| formula | symmetry | case | functional | result |
|---|---|---|---|---|
| Co1 Cu2 Ni2 | #164 | manganese incorporated on the cobalt sublattice (MnCo), 1 of 7 replaced | r2SCAN | D(E) averaged from about 0.4 eV below to about 0.4 eV above EF 0.720 states/eV per atom; spin polarization ratio near the Fermi energy -58.46 %; total spin moment ms of the cell 24.03 μ_B; max. atomic spin moment ms 3.518 μ_B |
| Ca3 Ni2 Sb4 Zn2 | #164 | neutral antimony vacancy (VSb) (4-fold site), periodic cell with 33 atoms | HSE12s | D(E) averaged from about 0.4 eV below to about 0.4 eV above EF 0.318 states/eV per atom |
| Bi1 Ga1 In6 | #123 | neutral antisite bismuth on the gallium sublattice (BiGa), periodic cell with 32 atoms | r2SCAN | D(E) averaged from about 0.4 eV below to about 0.4 eV above EF 0.473 states/eV per atom |
| Au1 Mg4 Pd1 Pt2 | #166 | gallium incorporated on the platinum sublattice (GaPt), 1 of 8 replaced | r2SCAN+SOC | D(E) averaged from about 0.4 eV below to about 0.4 eV above EF 0.320 states/eV per atom |